DFT results

ωB97M-V/SMD//B3LYP-D4 with no outer waters predicts that the aqueous species Mg(C2HO4)(H2O)4⁺ (octahedral, singlet, ligand bound by 2 carboxyl O, protonated at carboxyl O; ligand, in any protonation state: oxalate) has a minimum Wiberg bond order between Mg and a carboxyl O of the ligand of 0.08, a greatest Wiberg BO of any Mg–O(carboxy) bond of 0.10, a WBI_min(Mg–OH2) of 0.09 and a largest Mg–water Wiberg bond order of 0.10.